First-principles data

compound & space group & case & method & remark & ⁶⁹Ga isotropic hyperfine coupling [MHz] & axial hyperfine coupling constant b of ⁶⁹Ga (with A∥ = a + 2b) [MHz] \\
\hline
gallium mononitride & - & As-Fe pair (AsN–FeGa), charge -1, spin 2, about C1 symmetry, nucleus: Ga with 4 N at 1.91 to 1.96 Å, 3.15 Å from the atom with the most spin, mean of 2 alike & DFT-HSE06 & the isotropic part lacks core polarization & 13.9 & 0.85 \\
β-gallium sesquioxide & #12 & F-Ti pair (FO–TiGa), charge +1, spin 1/2, on the O site with 3 Ga at a mean 1.91 Å and the Ga site with 6 O at a mean 2.00 Å, about C1 symmetry, nucleus: Ga with 4 O at 1.83 to 1.86 Å, 3.34 Å from the atom with the most spin & DFT-HSE06 & rough, as it's sensitive to the k-mesh; the isotropic part lacks core polarization & 37.3 & 1.40 \\
zinc-blende GaAs & F-43m & B on Ga's site next to O on As's site, charge 0, spin 1/2, about C3v symmetry, nucleus: Ga with 4 As at 2.46 Å, 7.62 Å from the atom with the most spin, mean of 3 alike & r²SCAN on HSE06 geometries & this charge is never the stable one; the isotropic part lacks core polarization; in a test radical the isotropic part was over 25% off the all-electron value & 29.0 & 1.19 \\
zinc-blende GaP & F-43m & Ga on P's site, charge -1, spin 1/2, about Cs symmetry, nucleus: Ga with 3 P at 2.35 to 2.37 Å and 1 Ga at 2.52 Å, 2.52 Å from the atom with the most spin & r²SCAN on HSE06 geometries & the isotropic part lacks core polarization; in a test radical the isotropic part was over 25% off the all-electron value & 543 & 76.1 \\